RPBE on rescaled r2SCAN geometries predicts that the C interstitial (C_{i}) in Rh (Fm-3m, No. 225) (ground-state site, C–Rh coordination number 6, carbon uptake from CH4 with H2 evolution) (remark: the same calculation in r2SCAN missed its lab check on heats of solution) has an E_sol (no ZPE) of 2.22 eV and a solution energy including r2SCAN zero-point energy of 1.67 eV.
PBE0-D3(BJ)//ωB97X-D3(BJ) predicts that the gas-phase EI fragmentation pathway GaBr3(C2H4) + e⁻ → [GaBr3]⁺ + C2H4 + 2e⁻ (remark: not checked against measurements) has a thermochemical threshold at 0 K of 10.65 eV.
collision-limit rate theory on PBE0-D3(BJ)//ωB97X-D3(BJ) predicts that the gas-phase formation of HfClF3 and AlCl2F from HfF4 and AlCl3 via ligand exchange (remark: not checked against measurements; no saddle was found, and the real rate may be far lower; the pair may be trapped as a complex) has a log10 of an upper limit on the rate constant (cm³ molecule⁻¹ s⁻¹) at 100 °C in the high-pressure limit of -9.7, a log10 of an upper limit on the rate constant (cm³ molecule⁻¹ s⁻¹) at 200 °C in the high-pressure limit of -9.6, a log10 of an upper limit on the rate constant (cm³ molecule⁻¹ s⁻¹) at 300 °C in the high-pressure limit of -9.6 and a log10 of an upper limit on the rate constant (cm³ molecule⁻¹ s⁻¹) at 400 °C in the high-pressure limit of -9.5.
harmonic transition-state theory on rev-vdW-DF2 predicts that the elementary step Ir(CH2CHCH2)(CO)3* + * → Ir(CH2CCH2)(CO)3* + H* on Ir(211) (remark: this method missed its lab check on barriers; it probably has a faster way to split) has a log10 k_f(200 °C) in s⁻¹ of 13.0, a log10 k_f(300 °C) in s⁻¹ of 13.1, a log10 k_f(400 °C) in s⁻¹ of 13.1, a common logarithm of the rate constant of the back reaction in s⁻¹ per site, at 300 °C and unit coverages of 2.2 and a log10 of the reactive sticking coefficient at 300 °C of 0.0.
DFT-HSE06 gives Ge on Al's site next to a vacancy of Al in alpha-Al2O3 (R-3c) (charge 0, spin 1, about C1 symmetry, nucleus: Al with 6 O at 1.79 to 2.04 Å, 1.94 Å from the atom with the most spin, mean of 2 alike) (remark: the ground state is unsure; the isotropic part lacks core polarization) an isotropic component of the aluminum-27 hyperfine interaction of -7.96 MHz and an axial part b of the aluminum-27 hyperfine interaction (A∥ = A_iso + 2b) of 0.68 MHz.
ωB97M-V//ωB97X-D3(BJ) gives gaseous [InBr3]2 (name: indium tribromide dimer) an In 5s character of the added electron's orbital in the geometry-optimised anion of 41 %, a Br 4p character of the added electron's orbital in the geometry-optimised anion of 40 %, an In 5p character of the added electron's orbital in the geometry-optimised anion of 14 %, a share of the attached electron's orbital in the relaxed anion not accounted for by the isolated atoms' occupied shells of 5 % and a root-mean-square orbital radius r_rms of the excess electron (relaxed anion) of 2.4 angstrom.
HSE06 on r2SCAN geometries gives an O atom (bonded to 3 Ga at 1.84 to 2.10 Å) in amorphous Ga2O3 (defect-free, quenched sample 2) (remark: such values missed their lab check; a learned potential made the glass) a ¹⁷O C_Q of 3.93 MHz.
DD-RSH-CAM predicts that the Ru interstitial (Ru_{i}) in α-quartz GeO2 (P3121, No. 152) (remark: a lower state may be missing; less sure for a partly filled d or f shell; the carriers may be the host's own; a charge may not be stable; the host's gap may be too wide; this method missed its lab check) has a charge-state transition level (4+/3+) referenced to the VBM of 1.60 eV and a charge-state transition level (4+/3+) under the CBM of 7.06 eV.